Simulation summary

Te-doped 4H-SiC (P6₃mc, 1.0×10²¹ cm⁻³, 2.08% of Si sites substituted) (periodic array of neutral dopants, site beside 4 C (hexagonal), at the undoped r2SCAN lattice, site symmetry 3m, no spin-orbit coupling) was studied in r2SCAN meta-GGA (remark: not checked against measurements; another form is close in energy, and other methods may prefer it; the conduction band edge is ill-defined), where its energy shift on doping of the lowest component of the split conduction band minimum equals -1.088 eV, its lowest-sublevel spectral weight of the split conduction band minimum (CBM) equals 11 %, its ΔE$_{C}$ on doping, 2nd-lowest sublevel of the split edge equals -0.055 eV, its spectral weight of the second-lowest level of the split conduction band edge equals 64 %, its doping-induced shift of the third-lowest sublevel of the split conduction band edge equals 0.039 eV and its spectral weight of the third-lowest level into which the conduction band edge splits equals 18 %.

P-doped 4H-SiC (P6₃mc, 3.0×10²¹ cm⁻³, 6.25% of C sites substituted) (periodic array of neutral dopants, site beside 4 Si (hexagonal), at the undoped r2SCAN lattice, site symmetry 3m, no spin-orbit coupling) was studied in r2SCAN meta-GGA (remark: not checked against measurements; another form is close in energy, and other methods may prefer it; its carriers are neither clearly free nor bound; the conduction band edge is ill-defined), where its energy shift on doping of the lowest component of the split conduction band minimum equals -1.326 eV, its lowest-sublevel spectral weight of the split conduction band minimum (CBM) equals 17 %, its ΔE$_{C}$ on doping, 2nd-lowest sublevel of the split edge equals -0.150 eV, its spectral weight of the second-lowest level of the split conduction band edge equals 14 %, its doping-induced shift of the third-lowest sublevel of the split conduction band edge equals -0.057 eV and its spectral weight of the third-lowest level into which the conduction band edge splits equals 48 %.

Ge-doped 4H-SiC (P6₃mc, 1.3×10²¹ cm⁻³, 2.78% of C sites substituted) (periodic array of neutral dopants, site beside 4 Si (quasi-cubic), at the undoped r2SCAN lattice, site symmetry 3m, no spin-orbit coupling) was studied in HSE06 on r2SCAN geometries (remark: not checked against measurements; another form is close in energy, and other methods may prefer it), where its energy shift on doping of the lowest component of the split conduction band minimum equals -0.006 eV, its lowest-sublevel spectral weight of the split conduction band minimum (CBM) equals 81 %, its ΔE$_{C}$ on doping, 2nd-lowest sublevel of the split edge equals 0.106 eV and its spectral weight of the second-lowest level of the split conduction band edge equals 15 %.

Within LAK on r2SCAN geometries, GaAs (F-43m) with a substitutional germanium concentration of 1.4×10²¹ cm⁻³ (6.25% of the gallium sublattice) (periodic array of neutral dopants, at the undoped r2SCAN lattice, no spin-orbit coupling) (remark: not checked against measurements) is found to have an energy shift on doping of the lowest component of the split conduction band minimum of -0.300 eV, a lowest-sublevel spectral weight of the split conduction band minimum (CBM) of 82 %, a ΔE$_{C}$ on doping, 2nd-lowest sublevel of the split edge of 0.451 eV and a spectral weight of the second-lowest level of the split conduction band edge of 16 %.

heavily tin-doped 3C-SiC (F-43m, doping concentration 3.0×10²¹ cm⁻³, 6.25% C-site substitution) (periodic array of neutral dopants, at the undoped r2SCAN lattice, no spin-orbit coupling) was studied in TASK on r2SCAN geometries (remark: not checked against measurements; the doped cell is a semimetal; the conduction band edge is ill-defined), where its energy shift on doping of the lowest component of the split conduction band minimum equals -0.795 eV, its lowest-sublevel spectral weight of the split conduction band minimum (CBM) equals 29 %, its ΔE$_{C}$ on doping, 2nd-lowest sublevel of the split edge equals 0.220 eV and its spectral weight of the second-lowest level of the split conduction band edge equals 64 %.

Within TASK on r2SCAN geometries, 4H-SiC (P63mc) with Bi on 6.25% of the Si sites (3.0×10²¹ cm⁻³) (periodic array of neutral dopants, site beside 4 C (quasi-cubic), at the undoped r2SCAN lattice, site symmetry 3m, no spin-orbit coupling) (remark: not checked against measurements; another form is close in energy, and other methods may prefer it; its carriers are neither clearly free nor bound; the conduction band edge is ill-defined) is found to have an energy shift on doping of the lowest component of the split conduction band minimum of -1.112 eV, a lowest-sublevel spectral weight of the split conduction band minimum (CBM) of 11 %, a ΔE$_{C}$ on doping, 2nd-lowest sublevel of the split edge of -0.156 eV, a spectral weight of the second-lowest level of the split conduction band edge of 63 %, a doping-induced shift of the third-lowest sublevel of the split conduction band edge of 0.020 eV and a spectral weight of the third-lowest level into which the conduction band edge splits of 15 %.

Within TASK on r2SCAN+rVV10 geometries, 2H-WSe$_{2}$ (space group P63/mmc) with N replacing 1.56% of the Se atoms (5.0×10²⁰ cm⁻³) (bulk layered crystal, periodic array of neutral dopants, at the undoped r2SCAN+rVV10 lattice, no spin-orbit coupling) (remark: not checked against measurements; its carriers are neither clearly free nor bound) is found to have an energy shift of the lowest minority-spin split CBM level relative to the undoped host of 0.037 eV, a spectral wt. (lowest CB-edge sublevel, minority spin) of 74 %, an energy shift on doping of the second-lowest component of the split conduction band minimum in the minority-spin channel of 0.147 eV and a minority-spin spectral weight of the second-lowest CBM sublevel of 20 %.

Within LAK on r2SCAN geometries, 4H-SiC (P63mc) with Bi on 6.25% of the C sites (3.0×10²¹ cm⁻³) (periodic array of neutral dopants, site beside 4 Si (hexagonal), at the undoped r2SCAN lattice, site symmetry 3m, no spin-orbit coupling) (remark: not checked against measurements; another form is close in energy, and other methods may prefer it; the conduction band edge is ill-defined) is found to have an energy shift of the lowest minority-spin split CBM level relative to the undoped host of -3.190 eV, a spectral wt. (lowest CB-edge sublevel, minority spin) of 8 %, an energy shift on doping of the second-lowest component of the split conduction band minimum in the minority-spin channel of -0.493 eV, a minority-spin spectral weight of the second-lowest CBM sublevel of 24 %, a shift on doping of the third-lowest level into which the conduction band edge splits (minority spin) of 0.176 eV and a spectral weight of the third-lowest level into which the conduction band edge splits (minority spin) of 21 %.

oxygen-doped InP (F-43m) with a dopant concentration of 7.3×10²⁰ atoms/cm³ (3.7% of the phosphorus replaced) (periodic array of neutral dopants, at the undoped r2SCAN+rVV10 lattice, no spin-orbit coupling) was studied in HSE06 on r2SCAN geometries (remark: not checked against measurements; its carriers are neither clearly free nor bound; the conduction band edge is ill-defined), where its energy shift on doping of the lowest component of the split conduction band minimum equals -1.146 eV, its lowest-sublevel spectral weight of the split conduction band minimum (CBM) equals 37 %, its ΔE$_{C}$ on doping, 2nd-lowest sublevel of the split edge equals 0.349 eV and its spectral weight of the second-lowest level of the split conduction band edge equals 59 %.

SiGe (F-43m) with N on 3.12% of the Si sites (7.3×10²⁰ cm⁻³) (ordered alloy, periodic array of neutral dopants, at the undoped r2SCAN lattice, no spin-orbit coupling) was studied in r2SCAN meta-GGA (remark: not checked against measurements), where its energy shift on doping of the lowest component of the split conduction band minimum equals -0.418 eV, its lowest-sublevel spectral weight of the split conduction band minimum (CBM) equals 12 %, its ΔE$_{C}$ on doping, 2nd-lowest sublevel of the split edge equals 0.036 eV, its spectral weight of the second-lowest level of the split conduction band edge equals 63 %, its doping-induced shift of the third-lowest sublevel of the split conduction band edge equals 0.168 eV and its spectral weight of the third-lowest level into which the conduction band edge splits equals 23 %.

heavily boron-doped 3C-SiC (F-43m, doping concentration 3.0×10²¹ cm⁻³, 6.25% C-site substitution) (periodic array of neutral dopants, at the undoped r2SCAN lattice, no spin-orbit coupling) was studied in TASK on r2SCAN geometries (remark: not checked against measurements), where its energy shift on doping of the lowest component of the split conduction band minimum equals 0.116 eV, its lowest-sublevel spectral weight of the split conduction band minimum (CBM) equals 67 %, its ΔE$_{C}$ on doping, 2nd-lowest sublevel of the split edge equals 0.181 eV and its spectral weight of the second-lowest level of the split conduction band edge equals 33 %.

Within r2SCAN meta-GGA, 4H-SiC (P63mc) with Te on 6.25% of the Si sites (3.0×10²¹ cm⁻³) (periodic array of neutral dopants, site beside 4 C (quasi-cubic), at the undoped r2SCAN lattice, site symmetry m, no spin-orbit coupling) (remark: not checked against measurements; its carriers are neither clearly free nor bound; the conduction band edge is ill-defined) is found to have an energy shift on doping of the lowest component of the split conduction band minimum of -1.603 eV, a lowest-sublevel spectral weight of the split conduction band minimum (CBM) of 14 %, a ΔE$_{C}$ on doping, 2nd-lowest sublevel of the split edge of -0.203 eV, a spectral weight of the second-lowest level of the split conduction band edge of 32 %, a doping-induced shift of the third-lowest sublevel of the split conduction band edge of -0.072 eV and a spectral weight of the third-lowest level into which the conduction band edge splits of 18 %.

4H-SiC (P63mc) with P on 6.25% of the Si sites (3.0×10²¹ cm⁻³) (periodic array of neutral dopants, site beside 4 C (quasi-cubic), at the undoped r2SCAN lattice, site symmetry 3m, no spin-orbit coupling) was studied in LAK on r2SCAN geometries (remark: not checked against measurements; another form is close in energy, and other methods may prefer it), where its energy shift on doping of the lowest component of the split conduction band minimum equals -0.283 eV, its lowest-sublevel spectral weight of the split conduction band minimum (CBM) equals 31 %, its ΔE$_{C}$ on doping, 2nd-lowest sublevel of the split edge equals -0.196 eV, its spectral weight of the second-lowest level of the split conduction band edge equals 44 %, its doping-induced shift of the third-lowest sublevel of the split conduction band edge equals 0.065 eV and its spectral weight of the third-lowest level into which the conduction band edge splits equals 22 %.

hexagonal ZnO (P63mc) in which Sb substitutes for 2.08% of the Zn (dopant concentration 8.8×10²⁰ cm⁻³) (periodic array of neutral dopants, at the undoped r2SCAN lattice, site symmetry 3m, no spin-orbit coupling) was studied in HSE06 on r2SCAN geometries (remark: not checked against measurements; another form is close in energy, and other methods may prefer it), where its energy shift on doping of the lowest component of the split conduction band minimum equals -1.995 eV, its lowest-sublevel spectral weight of the split conduction band minimum (CBM) equals 16 %, its ΔE$_{C}$ on doping, 2nd-lowest sublevel of the split edge equals 0.188 eV and its spectral weight of the second-lowest level of the split conduction band edge equals 81 %.

Within LAK on r2SCAN geometries, 3C-SiC:P (F-43m, 0.926% of C sites, [P] = 4.5×10²⁰ cm⁻³) (periodic array of neutral dopants, at the undoped r2SCAN lattice, no spin-orbit coupling) (remark: not checked against measurements) is found to have an energy shift on doping of the lowest component of the split conduction band minimum of -0.131 eV, a lowest-sublevel spectral weight of the split conduction band minimum (CBM) of 33 %, a ΔE$_{C}$ on doping, 2nd-lowest sublevel of the split edge of -0.020 eV and a spectral weight of the second-lowest level of the split conduction band edge of 67 %.

hexagonal ZnO (P63mc) in which Sn substitutes for 2.08% of the Zn (dopant concentration 8.8×10²⁰ cm⁻³) (periodic array of neutral dopants, at the undoped r2SCAN lattice, no spin-orbit coupling) was studied in HSE06 on r2SCAN geometries (remark: not checked against measurements; the conduction band edge is ill-defined), where its energy shift on doping of the lowest component of the split conduction band minimum equals -0.635 eV, its lowest-sublevel spectral weight of the split conduction band minimum (CBM) equals 72 %, its ΔE$_{C}$ on doping, 2nd-lowest sublevel of the split edge equals 0.959 eV and its spectral weight of the second-lowest level of the split conduction band edge equals 27 %.

carbon-doped GaAs (F-43m) with a dopant concentration of 6.9×10²⁰ atoms/cm³ (3.12% of the gallium replaced) (periodic array of neutral dopants, at the undoped r2SCAN lattice, no spin-orbit coupling) was studied in r2SCAN meta-GGA (remark: not checked against measurements; its carriers are neither clearly free nor bound; the conduction band edge is ill-defined), where its energy shift on doping of the lowest component of the split conduction band minimum equals -0.715 eV, its lowest-sublevel spectral weight of the split conduction band minimum (CBM) equals 37 %, its ΔE$_{C}$ on doping, 2nd-lowest sublevel of the split edge equals 0.182 eV and its spectral weight of the second-lowest level of the split conduction band edge equals 55 %.

Within LAK on r2SCAN+rVV10 geometries, 2H-WS$_{2}$ (space group P63/mmc) with N replacing 1.56% of the S atoms (5.7×10²⁰ cm⁻³) (bulk layered crystal, periodic array of neutral dopants, at the undoped r2SCAN+rVV10 lattice, no spin-orbit coupling) (remark: not checked against measurements) is found to have an energy shift on doping of the lowest component of the split conduction band minimum of 0.032 eV, a lowest-sublevel spectral weight of the split conduction band minimum (CBM) of 73 %, a ΔE$_{C}$ on doping, 2nd-lowest sublevel of the split edge of 0.097 eV and a spectral weight of the second-lowest level of the split conduction band edge of 22 %.

Within TASK on r2SCAN geometries, hexagonal ZnO (P63mc) in which Sn substitutes for 1.39% of the Zn (dopant concentration 5.9×10²⁰ cm⁻³) (periodic array of neutral dopants, at the undoped r2SCAN lattice, no spin-orbit coupling) (remark: not checked against measurements; the conduction band edge is ill-defined) is found to have an energy shift on doping of the lowest component of the split conduction band minimum of -0.374 eV, a lowest-sublevel spectral weight of the split conduction band minimum (CBM) of 74 %, a ΔE$_{C}$ on doping, 2nd-lowest sublevel of the split edge of 0.709 eV and a spectral weight of the second-lowest level of the split conduction band edge of 24 %.

Within LAK on r2SCAN geometries, W-doped InGaZnO$_{4}$ (R3m, 25% of In sites substituted, 3.1×10²¹ cm⁻³) (crystal with Ga and Zn in separate layers, periodic array of neutral dopants, at the undoped r2SCAN lattice, no spin-orbit coupling) (remark: not checked against measurements; dopant states pin the Fermi level, so the carrier count is an estimate) is found to have a ΔE on doping (lowest sublevel of the split CB edge, majority spin) of -0.020 eV, a share of spectral weight held by the lowest level resulting from the splitting of the majority-spin CBM of 71 %, a doping-induced shift of the second-lowest majority-spin CBM sublevel of 0.506 eV and a spectral weight of the second-lowest level into which the conduction band edge splits (majority spin) of 26 %.

hexagonal ZnO (P63mc) with Sn substituting for 2.78% of the Zn atoms (1.2×10²¹ cm⁻³) (periodic array of neutral dopants, at the undoped r2SCAN lattice, no spin-orbit coupling) was studied in r2SCAN meta-GGA (remark: not checked against measurements; the conduction band edge is ill-defined), where its energy shift on doping of the lowest component of the split conduction band minimum equals -0.435 eV, its lowest-sublevel spectral weight of the split conduction band minimum (CBM) equals 81 %, its ΔE$_{C}$ on doping, 2nd-lowest sublevel of the split edge equals 1.196 eV and its spectral weight of the second-lowest level of the split conduction band edge equals 18 %.

Within LAK on r2SCAN geometries, β-Ga2O3 (C2/m) with Ta on 8.33% of the Ga sites (3.2×10²¹ cm⁻³) (periodic array of neutral dopants, site beside 6 O, at the undoped r2SCAN lattice, no spin-orbit coupling) (remark: not checked against measurements; dopant states pin the Fermi level, so the carrier count is an estimate) is found to have a ΔE on doping (lowest sublevel of the split CB edge, majority spin) of -0.049 eV, a share of spectral weight held by the lowest level resulting from the splitting of the majority-spin CBM of 68 %, a doping-induced shift of the second-lowest majority-spin CBM sublevel of 0.406 eV and a spectral weight of the second-lowest level into which the conduction band edge splits (majority spin) of 27 %.

W-doped InGaZnO$_{4}$ (R3m, 11.1% of In sites substituted, 1.4×10²¹ cm⁻³) (crystal with Ga and Zn in separate layers, periodic array of neutral dopants, at the undoped r2SCAN lattice, site symmetry m, no spin-orbit coupling) was studied in r2SCAN meta-GGA (remark: not checked against measurements; its carriers are neither clearly free nor bound), where its ΔE on doping (lowest sublevel of the split CB edge, majority spin) equals -0.011 eV, its share of spectral weight held by the lowest level resulting from the splitting of the majority-spin CBM equals 90 %, its doping-induced shift of the second-lowest majority-spin CBM sublevel equals 0.527 eV and its spectral weight of the second-lowest level into which the conduction band edge splits (majority spin) equals 9 %.

Within HSE06 on r2SCAN geometries, Ge (Fd-3m) with Al on 3.12% of the Ge sites (1.4×10²¹ cm⁻³) (periodic array of neutral dopants, at the undoped r2SCAN lattice, no spin-orbit coupling, conduction band edge taken at L) (remark: not checked against measurements) is found to have an energy shift on doping of the lowest component of the split conduction band minimum of 0.037 eV, a lowest-sublevel spectral weight of the split conduction band minimum (CBM) of 74 %, a ΔE$_{C}$ on doping, 2nd-lowest sublevel of the split edge of 0.393 eV and a spectral weight of the second-lowest level of the split conduction band edge of 20 %.

hexagonal ZnO (P63mc) with Ta substituting for 2.78% of the Zn atoms (1.2×10²¹ cm⁻³) (periodic array of neutral dopants, at the undoped r2SCAN lattice, site symmetry 3m, no spin-orbit coupling) was studied in HSE06 on r2SCAN geometries (remark: not checked against measurements; its carriers are neither clearly free nor bound; the conduction band edge is ill-defined), where its energy shift on doping of the lowest component of the split conduction band minimum equals -1.050 eV, its lowest-sublevel spectral weight of the split conduction band minimum (CBM) equals 43 %, its ΔE$_{C}$ on doping, 2nd-lowest sublevel of the split edge equals 0.670 eV and its spectral weight of the second-lowest level of the split conduction band edge equals 50 %.

Within LAK on r2SCAN geometries, 1.56 at.% Bi-substituted Ge (Fd-3m, impurity density 6.8×10²⁰ cm⁻³) (periodic array of neutral dopants, at the undoped r2SCAN lattice, no spin-orbit coupling, conduction band edge taken at L) (remark: not checked against measurements) is found to have an energy shift on doping of the lowest component of the split conduction band minimum of -0.267 eV, a lowest-sublevel spectral weight of the split conduction band minimum (CBM) of 19 %, a ΔE$_{C}$ on doping, 2nd-lowest sublevel of the split edge of -0.034 eV and a spectral weight of the second-lowest level of the split conduction band edge of 75 %.

3C-SiC:In (F-43m, 1.56% of C sites, [In] = 7.6×10²⁰ cm⁻³) (periodic array of neutral dopants, at the undoped r2SCAN lattice, no spin-orbit coupling) was studied in r2SCAN meta-GGA (remark: not checked against measurements), where its energy shift of the lowest minority-spin split CBM level relative to the undoped host equals -0.131 eV, its spectral wt. (lowest CB-edge sublevel, minority spin) equals 31 %, its energy shift on doping of the second-lowest component of the split conduction band minimum in the minority-spin channel equals 0.082 eV and its minority-spin spectral weight of the second-lowest CBM sublevel equals 65 %.

Within r2SCAN meta-GGA, Si3Ge (P-4m2) with B on 12.5% of the Ge sites (1.5×10²¹ cm⁻³) (ordered alloy, periodic array of neutral dopants, at the undoped r2SCAN lattice, no spin-orbit coupling) (remark: not checked against measurements) is found to have an energy shift on doping of the lowest component of the split conduction band minimum of 0.124 eV, a lowest-sublevel spectral weight of the split conduction band minimum (CBM) of 83 %, a ΔE$_{C}$ on doping, 2nd-lowest sublevel of the split edge of 0.426 eV and a spectral weight of the second-lowest level of the split conduction band edge of 16 %.

Within HSE06 on r2SCAN geometries, As-doped 4H-SiC (P6₃mc, 1.0×10²¹ cm⁻³, 2.08% of Si sites substituted) (periodic array of neutral dopants, site beside 4 C (quasi-cubic), at the undoped r2SCAN lattice, site symmetry 3m, no spin-orbit coupling) (remark: not checked against measurements; another form is close in energy, and other methods may prefer it) is found to have an energy shift on doping of the lowest component of the split conduction band minimum of -0.147 eV, a lowest-sublevel spectral weight of the split conduction band minimum (CBM) of 18 %, a ΔE$_{C}$ on doping, 2nd-lowest sublevel of the split edge of -0.062 eV and a spectral weight of the second-lowest level of the split conduction band edge of 78 %.

Within r2SCAN meta-GGA, 1.56 at.% N-substituted Ge (Fd-3m, impurity density 6.8×10²⁰ cm⁻³) (periodic array of neutral dopants, at the undoped r2SCAN lattice, no spin-orbit coupling, conduction band edge taken at L) (remark: not checked against measurements; the conduction band edge is ill-defined) is found to have an energy shift on doping of the lowest component of the split conduction band minimum of -1.153 eV, a lowest-sublevel spectral weight of the split conduction band minimum (CBM) of 8 %, a ΔE$_{C}$ on doping, 2nd-lowest sublevel of the split edge of -0.052 eV, a spectral weight of the second-lowest level of the split conduction band edge of 69 %, a doping-induced shift of the third-lowest sublevel of the split conduction band edge of 0.004 eV and a spectral weight of the third-lowest level into which the conduction band edge splits of 11 %.

Within LAK on r2SCAN+rVV10 geometries, hexagonal WS$_{2}$ (2H, P63/mmc) with 6.25% N occupancy of the S site (2.3×10²¹ N atoms/cm³) (bulk layered crystal, periodic array of neutral dopants, at the undoped r2SCAN+rVV10 lattice, no spin-orbit coupling) (remark: not checked against measurements; its carriers are neither clearly free nor bound) is found to have an energy shift on doping of the lowest component of the split conduction band minimum of 0.071 eV, a lowest-sublevel spectral weight of the split conduction band minimum (CBM) of 38 %, a ΔE$_{C}$ on doping, 2nd-lowest sublevel of the split edge of 0.210 eV, a spectral weight of the second-lowest level of the split conduction band edge of 22 %, a doping-induced shift of the third-lowest sublevel of the split conduction band edge of 0.279 eV and a spectral weight of the third-lowest level into which the conduction band edge splits of 22 %.

0.463 at.% P-substituted Ge (Fd-3m, impurity density 2.0×10²⁰ cm⁻³) (periodic array of neutral dopants, at the undoped r2SCAN lattice, no spin-orbit coupling, conduction band edge taken at L) was studied in LAK on r2SCAN geometries (remark: not checked against measurements), where its energy shift on doping of the lowest component of the split conduction band minimum equals -0.093 eV, its lowest-sublevel spectral weight of the split conduction band minimum (CBM) equals 23 %, its ΔE$_{C}$ on doping, 2nd-lowest sublevel of the split edge equals -0.024 eV and its spectral weight of the second-lowest level of the split conduction band edge equals 74 %.